Calculated properties

crystal & system & method & greatest force pulling the SiCl back [eV/Å] & rise of the SiCl at the greatest force [Å] & angle of its flight from the normal (as the SiCl comes clear) [degrees] & kinetic energy of its lateral motion (as the SiCl comes clear) [eV] & kinetic energy of its rotation and vibration (as the SiCl comes clear) [eV] & kinetic energy of the slab (as the SiCl comes clear) [eV] \\
\hline
(2×1)-reconstructed Si$_{0.5}$Ge$_{0.5}$(100) surface with every dimer atom capped by a single Cl & recoil ejection of SiCl from the surface, kick 25° from the outward normal at a random open azimuth to the group SiCl as a whole, which has 3 Si-Ge bonds to the surface and whose Si lies 2.03 Å below the highest atom, 1.22 nm² cell at 0 K, one trajectory after a recoil of 7.851 eV & r2SCAN molecular dynamics & 3.97 & 0.970 & 48 & 0.70 & 0.22 & 0.62 \\